Within r2SCAN meta-GGA, SnCs2BrCl3I2 (Fmm2, no. 42) (+3% (100) biaxial strain) is found to have a volume of 38.5 Å³ per atom.
ZnMg2O3 (P42/mmc, no. 131) was studied in DFT (PBEsol), where its energy of formation equals -2.22 eV per atom.
chalcostibite copper antimony disulfide (+3% axial strain in the [100] direction) was studied in DD-r²SCANH, where its calculated smallest direct gap equals 1.465 eV. Experiment gives unstrained CuSbS2 (Pnma) a smallest direct gap of 1.6 eV (300 K, optical absorption).
Within DFT-LDA, Al5P3Sb2 (R3m, no. 160) is found to have a volume of 23.1 Å³ per atom.
CdB2TiO6 (R-3, no. 148) was studied in HSE06 hybrid DFT, where its energy of formation equals -2.47 eV per atom.
InCu2 (R3m, no. 160) (with the lattice vectors of Ag2In) was studied in r2SCAN meta-GGA, where its mean distance to the nearest neighbour equals 2.738 Å and its mean distance from the Cu site to its 12 nearest neighbours equals 2.975 Å.
Within HSE06 hybrid DFT, Ga7N3As4 (R3, no. 146) is found to have a calculated band gap of 1.25 eV.
Zn2Cd2STe3 (P3m1, no. 156) was studied in PET-OMAD-S (machine-learned potential), where its lowest optical phonon at the zone centre (negative if imaginary) equals 25.20 cm⁻¹.
Ga4InN2As3 (R3m, no. 160) was studied in PET-OMAD-S (machine-learned potential), where its volume equals 18.8 Å³ per atom.
MnBaP (P4/nmm, no. 129) was studied in r2SCAN meta-GGA, where its density of states within about 0.2 eV of the Fermi level equals 0.563 states/eV per atom, its spin polarisation near the Fermi level equals -52.67 % and its largest spin moment on one atom equals 2.232 μB.
Within HSE06 hybrid DFT, Al2In2N3As (Pmm2, no. 25) (remark: without LO-TO splitting) is found to have a top optical phonon of 619 cm⁻¹.
ZrIn2Br6 (P-3m1, no. 164) was studied in vdW-DF3-opt2, where its mean electron mass equals 0.80 electron masses.